Calculated properties

Calculations on the point defect La_Al in alpha-Al₂O₃ [R3̄c] (charge +1, spin 1/2, about C1 symmetry, nucleus: Al with 6 O at 1.84 to 1.98 Å, 1.88 Å from the atom with the most spin) with HSE06 (remark: the isotropic part lacks core polarization) yield a smallest-magnitude principal component of A(²⁷Al) of -9.53 MHz, an intermediate-magnitude principal value of the ²⁷Al hyperfine tensor of -11.4 MHz and a largest-magnitude principal value of the ²⁷Al hyperfine tensor of -12.1 MHz. Calculations on the point defect V_Al in wurtzite AlN [P6₃mc] (charge -1, spin 1, about Cs symmetry, nucleus: Al with 4 N at 1.86 to 1.90 Å, 1.89 Å from the atom with the most spin) with HSE06 (remark: the isotropic part lacks core polarization) yield a smallest-magnitude principal component of A(²⁷Al) of -11.3 MHz, an intermediate-magnitude principal value of the ²⁷Al hyperfine tensor of -13.0 MHz and a largest-magnitude principal value of the ²⁷Al hyperfine tensor of -13.0 MHz.